Relaxed structures from a DFT study of these cases, among others:
- the reaction O(surface) + 2 HCl(g) → 2 Cl(surface) + H2O(g) on initially bare amorphous HfO2, after replacing 0.8 O per nm² by 2 Cl each
- the reaction O(surface) + Cl2(g) → 2 Cl(surface) + 1/2 O2(g) on initially bare amorphous HfO2, after replacing 0.8 O per nm² by 2 Cl each
- the reaction O(surface) + 2 HCl(g) → 2 Cl(surface) + H2O(g) on initially bare amorphous HfO2, after replacing 2.5 O per nm² by 2 Cl each
- the reaction O(surface) + Cl2(g) → 2 Cl(surface) + 1/2 O2(g) on initially bare amorphous HfO2, after replacing 2.5 O per nm² by 2 Cl each
- the removal of one surface atom as HfCl4(g) on initially bare amorphous HfO2, after replacing 2.5 O per nm² by 2 Cl each
- the reaction O(surface) + 2 HCl(g) → 2 Cl(surface) + H2O(g) on initially bare amorphous HfO2, after replacing 5.0 O per nm² by 2 Cl each
- the reaction O(surface) + Cl2(g) → 2 Cl(surface) + 1/2 O2(g) on initially bare amorphous HfO2, after replacing 5.0 O per nm² by 2 Cl each
- the removal of one surface atom as HfCl4(g) on initially bare amorphous HfO2, after replacing 5.0 O per nm² by 2 Cl each

They can include metastable forms and reference structures, such as a clean host or a free molecule. Learned potentials proposed many of the starting structures, and made any amorphous part.

The surface at one coverage (Cl2H6Hf28O58), relaxed in r2SCAN+rVV10 with the first 49 atoms held:
94
Lattice="11.0452 0 0 -0.3012 10.8186 0 0 0 31" pbc="T T F"
H 3.936 6.808 2
O 4.147 7.473 2.655
H 0.503 1.544 3.021
H 2.618 3.776 3.005
O 1.034 0.885 3.479
O 1.971 3.436 3.627
H 6.892 8.544 3.691
O 1.544 9.102 3.869
O 9.528 8.735 4.066
Hf 3.057 7.979 4.209
H 4.377 10.627 4.22
O 2.018 6.307 4.3
O 4.565 9.685 4.311
O 6.901 8.257 4.61
Hf -0.088 9.996 4.559
O 10.165 4.413 4.75
Hf 2.333 1.742 4.914
O 4.261 1.958 4.916
Hf 1.026 4.792 4.981
H 6.879 6.044 4.958
O 9.872 0.572 5.287
O 6.962 5.309 5.578
O 7.571 2.533 5.751
Hf 8.725 8.243 5.782
O 1.72 0.124 5.932
Hf 5.617 9.168 6.042
O 1.548 3.061 6.129
Hf 8.717 4.309 6.109
O 3.958 7.954 6.117
Hf 5.618 2.347 6.356
O 9.403 6.454 6.389
O 10.53 9.066 6.431
O 5.564 0.263 6.567
Hf 8.797 1.012 6.78
O 7.66 9.826 6.836
O 0.983 5.385 6.872
O 5.046 4.194 6.951
O 6.887 7.56 6.973
O 9.74 2.813 7.215
Hf 6.206 5.764 7.69
O 1.466 8.172 7.661
Hf 0.733 10.249 7.7
Hf -0.152 6.857 7.828
Hf 0.517 3.438 7.92
O 7.726 4.499 7.956
O 4.279 2.079 8.061
O 6.846 1.814 8.203
Hf 3.387 7.977 8.179
O 5.192 9.052 8.168
O 9.931 0.178 8.296
O 4.165 6.141 8.296
O 0.976 1.48 8.361
O 10.323 5.044 8.616
O 2.807 10.196 8.567
Hf 5.124 0.292 8.661
Hf 7.391 8.728 8.745
Hf 4.018 3.975 8.763
O 9.423 8.08 8.84
O 2.042 4.034 9.136
O 6.777 6.904 9.41
Hf 7.487 3.147 9.609
O 5.787 4.455 9.61
O 6.664 10.444 9.592
O 0.473 9.919 9.716
O 0.497 6.829 9.936
Hf 10.752 1.044 10.021
O -0.052 3.118 10.203
O 3.084 8.13 10.253
O 8.746 1.658 10.391
O 4.441 0.206 10.592
O 3.868 2.828 10.585
Hf 10.421 5.149 10.608
O 8.423 4.73 10.676
Hf 10.283 8.546 10.799
Hf 2.268 10.066 10.752
O 7.95 8.668 10.941
Hf 1.962 3.256 11.012
O 3.439 5.267 11.008
O 1.579 1.225 11.08
O 6.355 2.668 11.237
Hf 7.613 6.554 11.189
Hf 7.69 10.767 11.265
O 9.719 10.449 11.428
Hf 2.117 6.779 11.46
Hf 5.081 4.355 11.737
O 9.612 6.782 11.671
O 0.999 4.929 11.815
O 1.042 8.61 11.795
Hf 5.041 1.366 12.159
O 6.276 5.829 12.341
O 6.678 0.347 12.622
O 4.479 3.049 13.085
Cl 3.025 10.604 13.219
Cl 3.031 6.927 13.64

The surface at one coverage (Cl6H6Hf28O56), relaxed in r2SCAN+rVV10 with the first 49 atoms held:
96
Lattice="11.0452 0 0 -0.3012 10.8186 0 0 0 31" pbc="T T F"
H 3.936 6.808 2
O 4.147 7.473 2.655
H 0.503 1.544 3.021
H 2.618 3.776 3.005
O 1.034 0.885 3.479
O 1.971 3.436 3.627
H 6.892 8.544 3.691
O 1.544 9.102 3.869
O 9.528 8.735 4.066
Hf 3.057 7.979 4.209
H 4.377 10.627 4.22
O 2.018 6.307 4.3
O 4.565 9.685 4.311
O 6.901 8.257 4.61
Hf -0.088 9.996 4.559
O 10.165 4.413 4.75
Hf 2.333 1.742 4.914
O 4.261 1.958 4.916
Hf 1.026 4.792 4.981
H 6.879 6.044 4.958
O 9.872 0.572 5.287
O 6.962 5.309 5.578
O 7.571 2.533 5.751
Hf 8.725 8.243 5.782
O 1.72 0.124 5.932
Hf 5.617 9.168 6.042
O 1.548 3.061 6.129
Hf 8.717 4.309 6.109
O 3.958 7.954 6.117
Hf 5.618 2.347 6.356
O 9.403 6.454 6.389
O 10.53 9.066 6.431
O 5.564 0.263 6.567
Hf 8.797 1.012 6.78
O 7.66 9.826 6.836
O 0.983 5.385 6.872
O 5.046 4.194 6.951
O 6.887 7.56 6.973
O 9.74 2.813 7.215
Hf 6.206 5.764 7.69
O 1.466 8.172 7.661
Hf 0.733 10.249 7.7
Hf -0.152 6.857 7.828
Hf 0.517 3.438 7.92
O 7.726 4.499 7.956
O 4.279 2.079 8.061
O 6.846 1.814 8.203
Hf 3.387 7.977 8.179
O 5.192 9.052 8.168
O 9.956 0.199 8.265
O 0.994 1.506 8.353
O 4.169 6.132 8.355
O 10.288 5.042 8.607
O 2.783 10.189 8.571
Hf 5.165 0.318 8.674
Hf 7.382 8.696 8.732
Hf 4.05 3.962 8.812
O 9.395 8.099 8.802
O 2.068 4.107 9.214
O 6.746 6.873 9.413
O 6.704 10.439 9.486
Hf 7.404 3.164 9.601
O 5.79 4.358 9.623
O 0.416 9.921 9.711
O 0.393 6.857 9.926
Hf 10.761 1.079 9.997
O -0.049 3.157 10.222
O 2.979 8.108 10.246
O 8.827 1.776 10.332
O 4.39 0.126 10.597
Hf 10.272 5.147 10.595
O 3.828 2.836 10.692
Hf 2.195 10.058 10.742
O 8.281 4.729 10.792
Hf 10.135 8.59 10.763
O 6.407 1.765 10.881
O 7.871 8.691 10.892
Hf 7.882 0.164 11.145
O 1.56 1.241 11.06
Hf 1.886 3.326 11.125
Hf 7.465 6.609 11.238
O 9.575 10.512 11.337
Hf 1.91 6.831 11.412
O 3.366 5.382 11.505
O 9.483 6.821 11.631
O 0.829 5.022 11.809
O 0.911 8.636 11.807
Hf 4.731 1.6 11.926
O 6.029 6.429 12.529
Cl 6.07 3.413 13.229
Hf 4.518 5.408 13.162
Cl 2.997 10.638 13.165
Cl 6.363 10.796 13.252
Cl 2.866 3.092 13.498
Cl 2.82 7.236 13.702
Cl 4.705 5.41 15.537

The surface at one coverage (Cl12H6Hf28O53), relaxed in r2SCAN+rVV10 with the first 49 atoms held:
99
Lattice="11.0452 0 0 -0.3012 10.8186 0 0 0 31" pbc="T T F"
H 3.936 6.808 2
O 4.147 7.473 2.655
H 0.503 1.544 3.021
H 2.618 3.776 3.005
O 1.034 0.885 3.479
O 1.971 3.436 3.627
H 6.892 8.544 3.691
O 1.544 9.102 3.869
O 9.528 8.735 4.066
Hf 3.057 7.979 4.209
H 4.377 10.627 4.22
O 2.018 6.307 4.3
O 4.565 9.685 4.311
O 6.901 8.257 4.61
Hf -0.088 9.996 4.559
O 10.165 4.413 4.75
Hf 2.333 1.742 4.914
O 4.261 1.958 4.916
Hf 1.026 4.792 4.981
H 6.879 6.044 4.958
O 9.872 0.572 5.287
O 6.962 5.309 5.578
O 7.571 2.533 5.751
Hf 8.725 8.243 5.782
O 1.72 0.124 5.932
Hf 5.617 9.168 6.042
O 1.548 3.061 6.129
Hf 8.717 4.309 6.109
O 3.958 7.954 6.117
Hf 5.618 2.347 6.356
O 9.403 6.454 6.389
O 10.53 9.066 6.431
O 5.564 0.263 6.567
Hf 8.797 1.012 6.78
O 7.66 9.826 6.836
O 0.983 5.385 6.872
O 5.046 4.194 6.951
O 6.887 7.56 6.973
O 9.74 2.813 7.215
Hf 6.206 5.764 7.69
O 1.466 8.172 7.661
Hf 0.733 10.249 7.7
Hf -0.152 6.857 7.828
Hf 0.517 3.438 7.92
O 7.726 4.499 7.956
O 4.279 2.079 8.061
O 6.846 1.814 8.203
Hf 3.387 7.977 8.179
O 5.192 9.052 8.168
O 9.99 0.17 8.244
O 1.033 1.466 8.309
O 4.181 6.138 8.344
O 2.824 10.207 8.579
Hf 5.172 0.314 8.664
O 10.347 5.078 8.703
Hf 4.045 3.941 8.815
O 9.371 8.091 8.75
Hf 7.35 8.691 8.807
O 2.121 4.029 9.155
Hf 7.537 3.105 9.53
O 6.673 6.878 9.503
O 6.639 10.475 9.528
O 5.86 4.396 9.675
O 0.442 9.884 9.718
Hf 10.801 1.068 9.96
O 0.026 3.131 10.031
O 0.253 6.997 10.077
O 8.88 1.743 10.175
O 2.871 8.182 10.241
O 4.407 0.33 10.604
O 3.851 2.922 10.688
O 8.273 4.728 10.745
Hf 10.322 5.007 10.726
Hf 10.052 8.692 10.695
Hf 2.285 10.18 10.681
O 8.043 8.954 10.762
O 6.514 1.901 10.877
O 1.611 1.175 11.013
Hf 7.967 0.186 11.152
Hf 1.878 3.203 11.161
Hf 6.562 5.743 11.164
Cl 3.981 5.749 11.406
O 9.681 10.63 11.383
O 1.201 5.113 11.506
Hf 1.804 7.037 11.497
Hf 4.886 1.791 11.955
O 0.905 8.846 12.041
Cl 9.617 6.827 12.402
Cl 10.425 3.345 12.701
Cl 6.378 7.387 12.849
Cl 6.128 3.89 12.972
Cl 3.263 10.269 13.077
Cl 6.745 0.268 13.288
Cl 2.976 2.799 13.427
Cl 2.215 6.969 13.94
Cl 0.367 0.569 14.112
Hf 1.009 9.279 14.248
Cl 10.196 8.259 15.188
Cl 2.293 9.539 16.172

The surface at one coverage (Cl18H6Hf28O50), relaxed in r2SCAN+rVV10 with the first 49 atoms held:
102
Lattice="11.0452 0 0 -0.3012 10.8186 0 0 0 31" pbc="T T F"
H 3.936 6.808 2
O 4.147 7.473 2.655
H 0.503 1.544 3.021
H 2.618 3.776 3.005
O 1.034 0.885 3.479
O 1.971 3.436 3.627
H 6.892 8.544 3.691
O 1.544 9.102 3.869
O 9.528 8.735 4.066
Hf 3.057 7.979 4.209
H 4.377 10.627 4.22
O 2.018 6.307 4.3
O 4.565 9.685 4.311
O 6.901 8.257 4.61
Hf -0.088 9.996 4.559
O 10.165 4.413 4.75
Hf 2.333 1.742 4.914
O 4.261 1.958 4.916
Hf 1.026 4.792 4.981
H 6.879 6.044 4.958
O 9.872 0.572 5.287
O 6.962 5.309 5.578
O 7.571 2.533 5.751
Hf 8.725 8.243 5.782
O 1.72 0.124 5.932
Hf 5.617 9.168 6.042
O 1.548 3.061 6.129
Hf 8.717 4.309 6.109
O 3.958 7.954 6.117
Hf 5.618 2.347 6.356
O 9.403 6.454 6.389
O 10.53 9.066 6.431
O 5.564 0.263 6.567
Hf 8.797 1.012 6.78
O 7.66 9.826 6.836
O 0.983 5.385 6.872
O 5.046 4.194 6.951
O 6.887 7.56 6.973
O 9.74 2.813 7.215
Hf 6.206 5.764 7.69
O 1.466 8.172 7.661
Hf 0.733 10.249 7.7
Hf -0.152 6.857 7.828
Hf 0.517 3.438 7.92
O 7.726 4.499 7.956
O 4.279 2.079 8.061
O 6.846 1.814 8.203
Hf 3.387 7.977 8.179
O 5.192 9.052 8.168
O 10.057 0.182 8.191
O 4.17 6.136 8.344
O 1.049 1.494 8.382
O 9.345 8.097 8.642
Hf 5.112 0.295 8.677
O 10.314 5.004 8.654
O 2.791 10.13 8.691
Hf 4.071 3.974 8.816
Hf 7.385 8.794 8.786
O 2.113 4.053 9.166
Hf 7.461 3.143 9.528
O 6.815 6.958 9.474
O 5.881 4.543 9.65
O 6.451 10.436 9.692
O 0.379 9.936 9.838
Hf 10.781 1.081 9.946
O 0.211 6.925 9.872
O 8.827 1.649 10.082
O 0.022 3.149 10.203
O 4.313 0.504 10.596
O 8.415 9.448 10.573
O 3.871 3.077 10.701
O 8.422 4.469 10.725
Hf 10.318 5.186 10.659
Cl 3.422 7.97 10.688
Hf 10.111 8.387 10.652
Hf 2.265 10.263 10.832
O 6.476 1.983 10.938
O 1.622 1.22 11.046
Hf 1.927 3.209 11.115
Hf 7.808 0.36 11.233
Hf 7.111 5.988 11.187
O 9.086 6.752 11.347
Cl 1.53 5.486 11.938
Hf 4.817 1.849 12.039
Cl 10.07 0.477 12.385
Cl 6.276 7.785 12.501
Cl 0.771 8.756 12.453
Cl 5.864 4.326 12.717
Cl 10.214 3.724 12.998
Cl 3.23 10.621 13.151
Cl 6.634 0.545 13.413
Cl 2.926 2.895 13.431
Cl 8.93 9.081 14.584
Cl 8.057 5.744 14.752
Cl 0.154 6.378 15.085
Hf 9.954 4.179 15.502
Cl 8.456 2.413 15.731
Cl 0.847 3.066 16.118
Hf 9.175 7.53 16.325
Cl 7.167 7.864 17.43
Cl 9.499 5.256 17.66
Cl 10.66 8.658 17.694
